| Compound | Space group | Case | observed | Functional | Result |
|---|---|---|---|---|---|
| tetragonal LaCa₄AsTe₄ | I4/m | (100) face | - | r²SCAN+rVV10 | surface energy σ 0.62 J/m² |
| calcium dicarbide-III | C2/m | - | density = 2.17 g/cm³ (III, X-ray density) | r²SCAN | density ρ 2.20 g/cm³; E_compound − E_competing phases 90 meV per atom; cohesive energy per atom 5.91 eV/atom |